r2SCAN-L run on orthorhombic BaAl2B2O7 (space group Cmcm, orthorhombic) finished: harmonic mean of the directional hole effective masses = 2.566 m_0
r2SCAN run on hexagonal Nb4AgAlC2 (space group P-6m2, hexagonal) finished: crystal density = 7.401 g/cm³, mean distance to the closest neighbouring atom = 2.359 Å, a = 3.125 Å, cell length c = 14.08 Å, avg. NN distance at the Ag site (12 neighbors) = 3.051 Å
BEEF-vdW run on hexagonal Y3Pt2Hg3 (space group P-62m, hexagonal) finished: computed Eg = 0.00 eV
r2SCAN+D3(BJ) run on tetragonal In2GeTe (space group I-42d, tetragonal) (remark: doubtful: the gap is so narrow that the bands may be inverted) finished: me* = 0.02 m_0
HSE06 run on triclinic NaAgI6 (space group P-1, triclinic), under biaxial strain of +1.5% in the (001) plane, other dimensions fixed finished: computed minimum direct band gap = 0.884 eV, strain energy = 1.010 meV per atom, mean biaxial stress (tension positive) = 0.232 GPa
MACE-MPA-0 (machine-learned potential) run on BaSrZn2Sn2 (space group P-3m1), -1.6% biaxial strain in the (0001) plane finished: cell volume per atom = 29.8 Å3/atom
DD-r2SCANH run on orthorhombic ordered AlP0.5As0.5 (space group Pmn2_1, orthorhombic), +2.4% strain applied along the [010] axis finished: computed Eg = 2.31 eV
r2SCAN run on tetragonal CaTiO3 (space group I4/mcm, tetragonal) finished: computed minimum direct band gap = 2.745 eV; vs experiment: CaTiO3 (orthorhombic perovskite, Pnma): smallest direct gap 3.5 eV (Gamma-Gamma, approximate)
PBEsol run on cubic AgCdF3 (space group Pm-3m, cubic) finished: cell volume per atom = 16.1 Å3/atom
HSE12s run on orthorhombic Cu2ZnSnS4 (space group Pmc2_1, orthorhombic) (remark: doubtful: it includes the strain energy of another functional's geometry) finished: relative energy E_rel (reference: Pmn21 ordering) = 53.17 meV per atom
LDA run on MnAlGe (space group Pmmn), spins parallel finished: mean density of states in a window of roughly ±0.4 eV centred on EF = 0.638 states/eV per atom, spin polarization P close to the Fermi level = -47.23 %, maximum local spin moment = 1.561 Bohr magnetons; vs experiment: MnAlGe (Cu2Sb type, P4/nmm): ordered moment 1.7 μB (for Mn, M(I) site)
PET-MAD-S 1.6 (machine-learned potential) run on orthorhombic TaW2Al6 (space group C222, orthorhombic) finished: enthalpy of formation = -0.07 eV per atom
r2SCAN run on tetragonal MoSiC2 (space group P-4m2, tetragonal), at a pressure of 5 GPa finished: cell volume per atom = 11.5 Å3/atom
r2SCAN run on cubic VIr (space group Pm-3m, cubic) finished: mean density of states in a window of roughly ±0.2 eV centred on EF = 0.993 states/eV per atom, avg. Fermi velocity vF = 3.751 10⁵ m/s, spin polarization P close to the Fermi level = 83.90 %, maximum local spin moment = 1.490 Bohr magnetons
LDA run on tetragonal Ru2Ir9Co (space group P4/mmm, tetragonal), at a pressure of 3 GPa finished: mean density of states in a window of roughly ±0.4 eV centred on EF = 1.012 states/eV per atom, maximum local spin moment = 0.001 Bohr magnetons
PBEsol run on hexagonal PuBr3 (space group P6_3/m, hexagonal) finished: cell volume per atom = 28.1 Å3/atom
r2SCAN run on tetragonal AgGa2PSe2 (space group I-4m2, tetragonal) finished: crystal density = 5.195 g/cm³, mean distance to the closest neighbouring atom = 2.435 Å, a = 3.909 Å, cell length c = 18.25 Å, avg. NN distance at the Ga site (4 neighbors) = 2.400 Å
MACE-MPA-0 (machine-learned potential) run on tetragonal Pt4NiCd (space group P4/mmm, tetragonal) (remark: without LO-TO splitting) finished: highest optical phonon frequency at Γ = 216 cm⁻¹
PBEsol run on hexagonal ordered Zr1.5Ti1.5Pb (space group P-6m2, hexagonal) finished: mean density of states in a window of roughly ±0.2 eV centred on EF = 1.040 states/eV per atom
MEAM (force field) run on Mn2Ni3 (space group R-3m) finished: GH = 61.59 GPa, Young's modulus E in the Hill approximation = 163.9 GPa, C11 = 273.9 GPa, C12 = 120.4 GPa, C13 = 100.1 GPa, C33 = 265.0 GPa
r2SCAN+rVV10 run on monoclinic ordered Sc2P0.5As0.5Bi (space group P2/m, monoclinic), (010) in-plane biaxial strain of -2% finished: computed Eg = 0.00 eV
r2SCAN run on trigonal Ba3FeTa2O9 (space group P-3m1, trigonal), (0001) in-plane biaxial strain of -1.5% finished: maximum local spin moment = 3.675 Bohr magnetons, strain energy = 6.213 meV per atom, mean biaxial stress (tension positive) = -4.979 GPa
r2SCAN+SOC run on trigonal ordered Rb0.5K0.5PbAs (space group P3m1, trigonal) finished: cell volume per atom = 34.3 Å3/atom
PBEsol run on NaAgGa2S4 (space group I-42m) finished: enthalpy of formation = -0.70 eV per atom